SiO<sub>2</sub>/4H-SiC structure (polar faces) after nitridation, Si atom (bonded to 2 O at 1.64 Å, 1 C at 1.86 Å and 1 Si at 2.53 Å; 1.5 Å from the defect's centre; 1.0 Å into the amorphous SiO2 from the interface at the C face (000-1) of 4H-SiC) at an O vacancy (charge 0; 1.5 Å into the amorphous SiO2 from the interface at the C face (000-1) of 4H-SiC) in a stack by HSE06 (remark: one small model of the interface) → IAO partial charge on Si in the ground state 1.20 e